Computed values

gaseous Mo(SiHCl2)I3 / ωB97M-V//ωB97X-D3(BJ) (remark: the singlet is spin-contaminated, so the true gap may be twice this) / singlet–triplet splitting E(S) − E(T): 37.1 kJ/mol
gaseous Mo(C2H5)2Cl2 / PBE0-D3(BJ)//ωB97X-D3(BJ) (remark: the singlet is spin-contaminated, so the true gap may be twice this) / singlet–triplet splitting E(S) − E(T): 38.4 kJ/mol
gaseous MoH2(EtCp)(SiH3) / r²SCAN-D4//ωB97X-D3(BJ) / singlet–triplet splitting E(S) − E(T): 18.2 kJ/mol